{"compound": "CsS₃", "space_group": "P-1, no. 2", "system": "p-type carriers", "method": "HSE06 + SOC", "maximum power factor per unit relaxation time (PF/τ) at 900 K [×10¹⁰ W/(m K² s)]": 7.6}
{"compound": "GeTeZr", "space_group": "P4/nmm, no. 129", "system": "p-type carriers", "method": "r2SCAN + SOC", "remark": "The undoped crystal's own electrons and holes change the coefficient by 10 μV/K or more up to 10²¹ per cm³ at 300 K, up to 10²¹ at 600 K and up to 10²¹ at 900 K, and the second set's often at heavier doping and lower temperature too. Those values, of which some even have their sign reversed, hang on the overlap, and on giving electrons and holes the same relaxation time. r2SCAN can close a real gap. HSE06 gives these bands no gap", "maximum power factor per unit relaxation time (PF/τ) at 900 K [×10¹⁰ W/(m K² s)]": 1.1}
{"compound": "SnGe4Te4Se", "space_group": "R3m", "system": "electrons", "method": "HSE06 + SOC", "(S²σ/τ)_max at room temperature subject to abs(S) ≥ 100 μV/K [×10¹⁰ W/(m K² s)]": 11, "(S²σ/τ)_max at T = 600 K subject to abs(S) ≥ 100 μV/K [×10¹⁰ W/(m K² s)]": 62}
{"compound": "CaO₅Ti₂", "space_group": "Pbam, no. 55", "system": "p-type carriers", "method": "r2SCAN + SOC", "maximum power factor per unit relaxation time (PF/τ) at 600 K [×10¹⁰ W/(m K² s)]": 37, "maximum power factor per unit relaxation time (PF/τ) at 900 K [×10¹⁰ W/(m K² s)]": 36}
{"compound": "BaAl2Se4", "space_group": "Cccm", "system": "electrons", "method": "HSE06 + SOC", "maximum power factor per unit relaxation time (PF/τ) at room temperature [×10¹⁰ W/(m K² s)]": 9.0, "maximum power factor per unit relaxation time (PF/τ) at 600 K [×10¹⁰ W/(m K² s)]": 23, "maximum power factor per unit relaxation time (PF/τ) at 900 K [×10¹⁰ W/(m K² s)]": 33}
{"compound": "MgO₆PdSr₃", "space_group": "R-3c, no. 167", "system": "p-type carriers", "method": "HSE06 + SOC", "maximum power factor per unit relaxation time (PF/τ) at room temperature [×10¹⁰ W/(m K² s)]": 12, "maximum power factor per unit relaxation time (PF/τ) at 600 K [×10¹⁰ W/(m K² s)]": 12, "maximum power factor per unit relaxation time (PF/τ) at 900 K [×10¹⁰ W/(m K² s)]": 12}
{"compound": "ordered W₀.₇₅Mo₀.₂₅Te₁.₅Se₀.₅", "space_group": "P3m1, no. 156", "system": "p-type carriers", "method": "HSE06 + SOC", "(S²σ/τ)_max at T = 900 K subject to abs(S) ≥ 100 μV/K [×10¹⁰ W/(m K² s)]": 8.8}
{"compound": "2H-S₂W", "system": "p-type carriers", "method": "HSE06 + SOC", "(S²σ/τ)_max at T = 900 K subject to abs(S) ≥ 100 μV/K [×10¹⁰ W/(m K² s)]": 28}
{"compound": "ordered Ba₁.₅Sr₀.₅Si", "space_group": "Pmc2₁, no. 26", "system": "p-type carriers", "method": "r2SCAN + SOC", "remark": "The undoped crystal's own electrons and holes change the coefficient by 10 μV/K or more up to 10¹⁹ per cm³ at 600 K and up to 10²⁰ at 900 K, and the second set's often at heavier doping and lower temperature too. Those values, of which some even have their sign reversed, hang on the gap, and on giving electrons and holes the same relaxation time. r2SCAN usually makes a gap too narrow. HSE06 gives these bands a gap of 0.60 eV", "maximum power factor per unit relaxation time (PF/τ) at room temperature [×10¹⁰ W/(m K² s)]": 7.2, "maximum power factor per unit relaxation time (PF/τ) at 600 K [×10¹⁰ W/(m K² s)]": 19, "maximum power factor per unit relaxation time (PF/τ) at 900 K [×10¹⁰ W/(m K² s)]": 28}
{"compound": "WAl5", "space_group": "P6322", "system": "electrons", "method": "HSE06 + SOC", "maximum power factor per unit relaxation time (PF/τ) at room temperature [×10¹⁰ W/(m K² s)]": 0.13, "maximum power factor per unit relaxation time (PF/τ) at 600 K [×10¹⁰ W/(m K² s)]": 0.29}
{"compound": "InS₃Si", "space_group": "C2/m, no. 12", "system": "p-type carriers", "method": "HSE06 + SOC", "maximum power factor per unit relaxation time (PF/τ) at room temperature [×10¹⁰ W/(m K² s)]": 14, "maximum power factor per unit relaxation time (PF/τ) at 600 K [×10¹⁰ W/(m K² s)]": 22, "maximum power factor per unit relaxation time (PF/τ) at 900 K [×10¹⁰ W/(m K² s)]": 26}
{"compound": "lautite (CuAsS)", "space_group": "Pnma", "system": "holes", "method": "r2SCAN + SOC", "remark": "The undoped crystal's own electrons and holes change the coefficient by 10 μV/K or more up to 10¹⁹ per cm³ at 300 K, up to 10²⁰ at 600 K and up to 10²⁰ at 900 K, and the second set's often at heavier doping and lower temperature too. Those values, of which some even have their sign reversed, hang on the overlap, and on giving electrons and holes the same relaxation time. r2SCAN can close a real gap. HSE06 gives these bands a gap of 0.57 eV", "maximum power factor per unit relaxation time (PF/τ) at room temperature [×10¹⁰ W/(m K² s)]": 6.5}
{"compound": "orpiment (As2S3)", "space_group": "P21/c", "system": "holes", "method": "r2SCAN + SOC", "maximum power factor per unit relaxation time (PF/τ) at 900 K [×10¹⁰ W/(m K² s)]": 28}
{"compound": "As₂Bi₄S₃", "space_group": "P-3m1, no. 164", "system": "p-type carriers", "method": "HSE06 + SOC", "(S²σ/τ)_max at T = 600 K subject to abs(S) ≥ 100 μV/K [×10¹⁰ W/(m K² s)]": 24}
{"compound": "ZrTi2N4", "space_group": "Cmcm", "system": "electrons", "method": "r2SCAN + SOC", "remark": "The undoped crystal's own electrons and holes change the coefficient by 10 μV/K or more up to 10²⁰ per cm³ at 300 K, up to 10²¹ at 600 K and up to 10²¹ at 900 K, and the second set's often at heavier doping and lower temperature too. Those values, of which some even have their sign reversed, hang on the overlap, and on giving electrons and holes the same relaxation time. r2SCAN can close a real gap. HSE06 gives these bands no gap", "maximum power factor per unit relaxation time (PF/τ) at room temperature [×10¹⁰ W/(m K² s)]": 0.95}
{"compound": "ordered Mg₀.₂Zn₀.₈Te", "space_group": "P3m1, no. 156", "system": "p-type carriers", "method": "r2SCAN + SOC", "(S²σ/τ)_max at room temperature subject to abs(S) ≥ 100 μV/K [×10¹⁰ W/(m K² s)]": 3.1}
{"compound": "Bi₂Ge₂S₅", "space_group": "P-3m1, no. 164", "system": "negative charge carriers (e⁻)", "method": "r2SCAN + SOC", "remark": "The undoped crystal's own electrons and holes change the coefficient by 10 μV/K or more up to 10¹⁹ per cm³ at 600 K and up to 10²⁰ at 900 K, and the second set's often at heavier doping and lower temperature too. Those values, of which some even have their sign reversed, hang on the gap, and on giving electrons and holes the same relaxation time. r2SCAN usually makes a gap too narrow. HSE06 gives these bands a gap of 0.62 eV", "maximum power factor per unit relaxation time (PF/τ) at room temperature [×10¹⁰ W/(m K² s)]": 3.5, "maximum power factor per unit relaxation time (PF/τ) at 600 K [×10¹⁰ W/(m K² s)]": 15, "maximum power factor per unit relaxation time (PF/τ) at 900 K [×10¹⁰ W/(m K² s)]": 25}
{"compound": "La₂O₅Si", "space_group": "C2/c, no. 15", "system": "p-type carriers", "method": "HSE06 + SOC", "remark": "The holes are so heavy that they may hop rather than move in bands, which the calculation assumes", "maximum power factor per unit relaxation time (PF/τ) at room temperature [×10¹⁰ W/(m K² s)]": 6.5, "maximum power factor per unit relaxation time (PF/τ) at 600 K [×10¹⁰ W/(m K² s)]": 8.4, "maximum power factor per unit relaxation time (PF/τ) at 900 K [×10¹⁰ W/(m K² s)]": 9.1}
{"compound": "BaSr2Bi2", "space_group": "P-3m1", "system": "holes", "method": "HSE06 + SOC", "maximum power factor per unit relaxation time (PF/τ) at room temperature [×10¹⁰ W/(m K² s)]": 5.6}
{"compound": "ordered Mg₀.₂Zn₀.₈O", "space_group": "P3m1, no. 156", "system": "p-type carriers", "method": "r2SCAN + SOC", "maximum power factor per unit relaxation time (PF/τ) at room temperature [×10¹⁰ W/(m K² s)]": 4.8, "maximum power factor per unit relaxation time (PF/τ) at 600 K [×10¹⁰ W/(m K² s)]": 17, "maximum power factor per unit relaxation time (PF/τ) at 900 K [×10¹⁰ W/(m K² s)]": 32}
{"compound": "CdIn₄P₄S", "space_group": "R3m, no. 160", "system": "p-type carriers", "method": "r2SCAN + SOC", "remark": "The undoped crystal's own electrons and holes change the coefficient by 10 μV/K or more up to 10¹⁸ per cm³ at 900 K, and the second set's often at heavier doping and lower temperature too. Those values hang on the gap, and on giving electrons and holes the same relaxation time. r2SCAN usually makes a gap too narrow. HSE06 gives these bands a gap of 1.28 eV", "maximum power factor per unit relaxation time (PF/τ) at 600 K [×10¹⁰ W/(m K² s)]": 13, "maximum power factor per unit relaxation time (PF/τ) at 900 K [×10¹⁰ W/(m K² s)]": 28}
{"compound": "14H-SiC", "space_group": "P3m1", "system": "electrons", "method": "r2SCAN + SOC", "maximum power factor per unit relaxation time (PF/τ) at room temperature [×10¹⁰ W/(m K² s)]": 6.7, "maximum power factor per unit relaxation time (PF/τ) at 600 K [×10¹⁰ W/(m K² s)]": 21}
{"compound": "ThGa2", "space_group": "P6/mmm", "system": "electrons", "method": "HSE06 + SOC", "maximum power factor per unit relaxation time (PF/τ) at room temperature [×10¹⁰ W/(m K² s)]": 23, "maximum power factor per unit relaxation time (PF/τ) at 600 K [×10¹⁰ W/(m K² s)]": 71, "maximum power factor per unit relaxation time (PF/τ) at 900 K [×10¹⁰ W/(m K² s)]": 130}
{"compound": "2-MnP₄", "space_group": "P-1, no. 2", "system": "negative charge carriers (e⁻)", "method": "HSE06 + SOC", "(S²σ/τ)_max at room temperature subject to abs(S) ≥ 100 μV/K [×10¹⁰ W/(m K² s)]": 8.1}
{"compound": "Ca₄O₉Ta₂", "space_group": "P-3c1, no. 165", "system": "negative charge carriers (e⁻)", "method": "HSE06 + SOC", "remark": "The electrons are so heavy that they may hop rather than move in bands, which the calculation assumes", "maximum power factor per unit relaxation time (PF/τ) at room temperature [×10¹⁰ W/(m K² s)]": 8.5, "maximum power factor per unit relaxation time (PF/τ) at 600 K [×10¹⁰ W/(m K² s)]": 11, "maximum power factor per unit relaxation time (PF/τ) at 900 K [×10¹⁰ W/(m K² s)]": 11}
{"compound": "B₂GaRh₅Sc₂", "space_group": "P4/mbm, no. 127", "system": "p-type carriers", "method": "r2SCAN + SOC", "remark": "The undoped crystal's own electrons and holes change the coefficient by 10 μV/K or more up to 10²¹ per cm³ at 300 K, up to 10²¹ at 600 K and up to 10²¹ at 900 K, and the second set's often at heavier doping and lower temperature too. Those values hang on the overlap, and on giving electrons and holes the same relaxation time. r2SCAN can close a real gap", "maximum power factor per unit relaxation time (PF/τ) at 600 K [×10¹⁰ W/(m K² s)]": 19, "maximum power factor per unit relaxation time (PF/τ) at 900 K [×10¹⁰ W/(m K² s)]": 21}
{"compound": "Mg₃O₈V₂", "space_group": "Cmce, no. 64", "system": "negative charge carriers (e⁻)", "method": "HSE06 + SOC", "remark": "The electrons are so heavy that they may hop rather than move in bands, which the calculation assumes", "maximum power factor per unit relaxation time (PF/τ) at 600 K [×10¹⁰ W/(m K² s)]": 13, "maximum power factor per unit relaxation time (PF/τ) at 900 K [×10¹⁰ W/(m K² s)]": 12}
{"compound": "InO₆Sr₂Ta", "space_group": "P2₁/c, no. 14", "system": "p-type carriers", "method": "HSE06 + SOC", "maximum power factor per unit relaxation time (PF/τ) at room temperature [×10¹⁰ W/(m K² s)]": 27, "maximum power factor per unit relaxation time (PF/τ) at 600 K [×10¹⁰ W/(m K² s)]": 33, "maximum power factor per unit relaxation time (PF/τ) at 900 K [×10¹⁰ W/(m K² s)]": 34}
{"compound": "Cs₂S₄Zn₃", "space_group": "Ibam, no. 72", "system": "p-type carriers", "method": "r2SCAN + SOC", "maximum power factor per unit relaxation time (PF/τ) at 600 K [×10¹⁰ W/(m K² s)]": 27, "maximum power factor per unit relaxation time (PF/τ) at 900 K [×10¹⁰ W/(m K² s)]": 36}
{"compound": "X2-O₅Sc₂Si", "system": "p-type carriers", "method": "r2SCAN + SOC", "maximum power factor per unit relaxation time (PF/τ) at 600 K [×10¹⁰ W/(m K² s)]": 13, "maximum power factor per unit relaxation time (PF/τ) at 900 K [×10¹⁰ W/(m K² s)]": 15}
{"compound": "Bi₂Ca₂Se₅", "space_group": "P-3m1, no. 164", "system": "p-type carriers", "method": "HSE06 + SOC", "maximum power factor per unit relaxation time (PF/τ) at 900 K [×10¹⁰ W/(m K² s)]": 9.9}
{"compound": "Bi₅Nb₃O₁₅", "space_group": "Pnc2, no. 30", "system": "p-type carriers", "method": "r2SCAN + SOC", "remark": "The holes are so heavy that they may hop rather than move in bands, which the calculation assumes", "maximum power factor per unit relaxation time (PF/τ) at room temperature [×10¹⁰ W/(m K² s)]": 6.7, "maximum power factor per unit relaxation time (PF/τ) at 600 K [×10¹⁰ W/(m K² s)]": 8.2, "maximum power factor per unit relaxation time (PF/τ) at 900 K [×10¹⁰ W/(m K² s)]": 8.6}